DFT results

Calculations on PbSrHfSnO6 in Pmmm (at 6 GPa) with SCAN yield an electron band mass of 0.52 m_0.
With revPBE+D3, we obtain for CdInAlO4 in R3m (-1.6% biaxial strain in the (11-20) plane) an electron band mass of 0.24 m_0.
With DFT (r2SCAN), we obtain for aluminium niobate in Pbcn (-1.2% equibiaxial strain in (001)) an electron band mass of 1.21 m_0.
With DFT (PBE), we obtain for AlCu3In2O6 in C2/m (at 3 gigapascals) an electron band mass of 0.50 m_0.
With r2SCAN+D3(BJ), we obtain for 3R-tungsten disulphide (-1.5% equibiaxial strain in (0001)) an electron band mass of 0.51 m_0.
Calculations on Bi2CaMg2 in P-3m1 with DFT (PBEsol) yield an electron band mass of 0.04 m_0.
With DFT (PBEsol), we obtain for ordered PbZr0.5Ti0.5O3 in P4mm (-2% equibiaxial strain in (001)) (remark: doubtful) an electron band mass of 0.83 m_0.
Calculations on scandium orthophosphate in I-4 (+1.6% equibiaxial strain in (001)) with DFT (PBEsol) (remark: doubtful) yield an electron band mass of 8.44 m_0.
With DFT (PBEsol), we obtain for Y2ScInN4 in R3m an electron band mass of 0.38 m_0.
Calculations on rutile stannic oxide in P4_2/mnm (-1% equibiaxial strain in (001)) with GLLB-SC yield an electron band mass of 0.23 m_0. In the lab, unstrained SnO2 (P42/mnm) shows an electron mass of 0.3 m_e (density-of-states).
With DFT (PBE), we obtain for AlO7Si2Y in C2/m an electron band mass of 0.50 m_0.
Calculations on ordered Cs0.6Rb0.4Br0.4I0.6 in I4/mmm (under uniaxial strain of +2.4% in the [001] direction) with DFT (PBEsol) yield an electron band mass of 0.36 m_0.